DFT results

formula  symmetry  functional  formation enthalpy [eV per atom]  observed
Tl2Cu2HfTe4  C2/m  r2SCAN+rVV10  -0.48  -
Al2SrSe4  Cccm  DFT (r2SCAN)  -1.48  -
Ba3Nb8O21  P63/mcm  DFT (r2SCAN)  -3.02  -
Li2CaSiO4  Pmn21  DFT (r2SCAN)  -2.90  -
Rb3Nb2O6  I4/mmm  DFT (r2SCAN)  -2.43  -
Cu2Ac2Se  R-3m  DFT (r2SCAN)  -0.96  -
SnHgRb2S4  I-42m  DFT (r2SCAN)  -0.88  -
Na6MgCH4I8  Pmm2  DFT (r2SCAN)  -1.09  -
Pt3Sr2O8  C2/m  DFT (r2SCAN)  -1.49  -
La2IrI  P63/mmc  r2SCAN+rVV10  -1.23  -
Na3AlP2O8  R3  DFT (PBEsol)  -2.44  -
Ge7SiAs8Se8  C2/c  r2SCAN+rVV10  -0.22  -
Ir3YC  Pm-3m  DFT (r2SCAN)  -0.25  -
Al6Fe2SrSi3  P6/mmm  DFT (r2SCAN)  -0.29  -
BeLiBO3  P1  DFT (r2SCAN)  -2.64  -
rock-salt ScN  Fm-3m  r2SCAN+rVV10  -2.26  formation enthalpy -75 kcal/mol, or -1.63 eV/atom (298 K)
AlAgCl4  Pc  r2SCAN+rVV10  -1.45  -
CaMgTi2O6  P21/m  DFT (r2SCAN)  -3.29  -
InTl2Br2Cl  P-3m1  r2SCAN+rVV10  -0.95  -
BeNiZr  P63/mmc  DFT (r2SCAN)  -0.31  -
Al2LaC2  P-3m1  DFT (r2SCAN)  -0.35  -
SnSiP  P-3m1  vdW-DF-cx  -0.06  -
Zn2TeO3Cl2  Pccn  r2SCAN+rVV10  -1.41  -
PtLi3H4  P-3m1  DFT (r2SCAN)  -0.43  -